r2SCAN+SOC gives hole carriers in calcium silver vanadium oxide (CaAg2V4O12) in P4/nbm, no. 125 (remark: The holes are so heavy that they may hop rather than move in bands, which the calculation assumes) a peak thermoelectric power factor per relaxation time at 300 K of 5.0 ×10¹⁰ W/(m K² s), a peak thermoelectric power factor per relaxation time at 600 K of 6.2 ×10¹⁰ W/(m K² s) and a peak thermoelectric power factor per relaxation time at 900 K of 5.9 ×10¹⁰ W/(m K² s).
r2SCAN with HSE06 band edges predicts that a substitutional W impurity at the Nb site in Nb9O25P in I-4, no. 82 (site 2a at 0 0 0, in the growth that favours it most) (remark: By its imaginary polar vibration the perfect crystal would distort at 0 K, and these numbers are for the undistorted form) has a formation energy in the +1 charge state with the Fermi level at the valence band maximum of -3.24 eV.
r2SCAN+SOC predicts that Mn2Fe in I4/mmm has a Mn orbital moment for magnetization along the c axis of 0.001 μB, a Fe orbital moment for magnetization along the c axis of 0.043 μB, an orbital contribution to the Mn magnetic moment with spins oriented along the a axis of 0.005 μB and an orbital contribution to the Fe magnetic moment with spins oriented along the a axis of 0.046 μB.
r2SCAN+SOC predicts that Co2Ir in Pnma has an Ir orbital moment for magnetization along the c axis of 0.115 μB and an orbital contribution to the Ir magnetic moment with spins oriented along the a axis of 0.126 μB.